Simulation summary

Calculations on CrMn2P12 (C2/c) with HSE06 yield a computed minimum direct band gap of 1.13 eV.
With HSE06, we obtain for Sr2CaMgSn2 (P-4m2) a computed minimum direct band gap of 0.79 eV.
Calculations on CsYTe2 (R-3m) with HSE06 yield a computed minimum direct band gap of 2.44 eV.
With HSE06, we obtain for CsInS2 (C2/c) a computed minimum direct band gap of 3.36 eV.
With r²SCAN, we obtain for Rb2LiAsO4 (Cmc21) a computed minimum direct band gap of 4.62 eV.
Calculations on BaB2S4 (P4/nbm) with HSE06 yield a computed minimum direct band gap of 3.40 eV.
With HSE06, we obtain for CuScSeS (C2/m) a computed minimum direct band gap of 1.85 eV, a density of 4.58 g/cm3 and an energy relative to competing phases of 0 meV/atom.
Calculations on Na2BeZnP2 (Ibam) with HSE06 yield a computed minimum direct band gap of 2.12 eV.
With HSE06, we obtain for MgZnP (P-3m1) a computed minimum direct band gap of 0.79 eV.
With HSE06, we obtain for Hg2Sb3I (C2/c) a computed minimum direct band gap of 1.39 eV.
With HSE06, we obtain for Rb2ScInO4 (P-3m1) a computed minimum direct band gap of 4.21 eV.
With r2SCAN+rVV10, we obtain for KBa2AgO4 (P4/mmm) a computed minimum direct band gap of 1.88 eV.
With HSE06, we obtain for NaMgF3 (I4/mcm) a computed minimum direct band gap of 8.86 eV.
With r²SCAN, we obtain for Tb2(AsO4)(PO4) (Pc) (remark: 4f levels left out) a computed minimum direct band gap of 5.36 eV.
With HSE06, we obtain for Ag3AuS2 (I4132) a computed minimum direct band gap of 1.15 eV and a computed fundamental gap including spin–orbit effects of 1.17 eV.
With HSE06, we obtain for K2MgTiO4 (P2/m) a computed minimum direct band gap of 4.11 eV, a density of 3.57 g/cm3 and an energy relative to competing phases of 159 meV/atom.